Calculated properties

compound & space group & method & bulk modulus [GPa] \\
\hline
tetragonal Ba$_{3}$Tl$_{2}$O$_{5}$Se & P4/mmm & DFT (PBEsol) & 64 \\